First-principles data

When V2MoO6 in P42/mnm is calculated with r2SCAN meta-GGA, the a is 4.662 Å, the c-axis length is 8.310 Å, the crystal density is 5.402 g/cm^3, the average nearest-neighbor distance is 1.913 Å and the closest atom–atom distance is 1.881 Å.
We ran r2SCAN meta-GGA on S-site Te (site 1 of 2) in CdCu₂S₃SeSi in Cm (1 in every 12 substituted) and found that its a is 7.888 Å, its cell length b is 7.863 Å, its c-axis length is 6.557 Å, its ⟨d⟩ from the doped site to its 4 NNs is 2.579 Å and its relative change in volume per atom is 2.536 %.